According to rev-vdW-DF2//r²SCAN+rVV10, the reaction Zr* + 4 F* + HI(g) → Zr vacancy + ZrF3I(g) + HF(g) at a top Zr atom (originally bonded to 6 F; already out on the surface, 6.4 Å from its lattice site) on m-ZrO2(-111) fluorinated to 18.0 F per nm² (with surface reconstruction, 1.33 nm² surface cell) (remark: r2SCAN+rVV10 missed its lab check on which materials etch; the surface has many rebuilt forms, and lower ones may exist; the surface is metastable, as it has a lower form) has an overall reaction energy, normalised to the number of atoms removed of 2.38 eV.

According to ωB97M-V//r²SCAN+rVV10, the reaction Sc* + 3 F* + Ga(NMe2)3(g) → Sc vacancy + ScF2(NMe2)(g) + GaF(NMe2)2(g) at a top Sc atom (originally bonded to 6 F) on ScF3(100) (6-fold coordinated site) (surface area of 1.62 nm² per cell) (remark: r2SCAN+rVV10 missed its lab check on which materials etch; includes a rearrangement of the surface; the vacancy's form may be peculiar to r2SCAN+rVV10) has an overall reaction energy, normalised to the number of atoms removed of 5.14 eV.

According to ωB97M-V//r²SCAN+rVV10, the reaction Zr* + 4 F* + 2 HNMe2(g) → Zr vacancy + ZrF2(NMe2)2(g) + 2 HF(g) at a top Zr atom (originally bonded to 6 F) on amorphous ZrF4 (surface area of 1.39 nm² per cell) (remark: r2SCAN+rVV10 missed its lab check on which materials etch; one site of one small amorphous model) has an overall reaction energy, normalised to the number of atoms removed of 5.32 eV.

According to r²SCAN+rVV10, the etch reaction SnF4(s) + 2 CF3COOH(g) → SnF2(CF3COO)2(g) + 2 HF(g) of bulk crystalline SnF4 in I4/mmm has an overall reaction energy, normalised to the number of atoms removed of 1.79 eV.

At the HSE06-D3(BJ)//r²SCAN+rVV10 level, the reaction Al* + 3 F* + 3 CH3COOH(g) → Al vacancy + Al(CH3COO)3(g) + 3 HF(g) at a top Al atom (originally bonded to 6 F) on alpha-AlF3 (01-12), 6-fold coordinated site (surface area of 1.92 nm² per cell) (remark: r2SCAN+rVV10 missed its lab check on which materials etch) shows an overall reaction energy, normalised to the number of atoms removed of 4.89 eV.

According to HSE06-D3(BJ)//r²SCAN+rVV10, the etch reaction LaCl3(s) + NH3(g) → LaCl2(NH2)(g) + HCl(g) of bulk LaCl3 in P63/m (remark: only r2SCAN+rVV10 has a lab check's verdict) has an overall reaction energy, normalised to the number of atoms removed of 5.01 eV.

At the r²SCAN+rVV10 level, the etch reaction CuCl(s) + SMe2(g) → CuCl(SMe2)(g) of bulk crystalline CuCl in F-43m shows an overall reaction energy, normalised to the number of atoms removed of 0.53 eV.

At the HSE06-D3(BJ)//r²SCAN+rVV10 level, the reaction Ga* + 3 F* + NH3(g) → Ga vacancy + GaF2(NH2)(g) + HF(g) at a top Ga atom (originally bonded to 5 F) on GaF3(01-12) at its fivefold site (2.01 nm² cell) (remark: r2SCAN+rVV10 missed its lab check on which materials etch) shows an overall reaction energy, normalised to the number of atoms removed of 4.43 eV.

According to r²SCAN+rVV10, the reaction Mg* + 2 iPrOH(g) → Mg vacancy holding 2 H + Mg(OiPr)2(g) at a top Mg atom (originally bonded to 5 O) on unpassivated MgO(100) surface (surface area of 1.41 nm² per cell) (remark: this method missed its lab check on which materials etch) has an overall reaction energy, normalised to the number of atoms removed of 2.81 eV.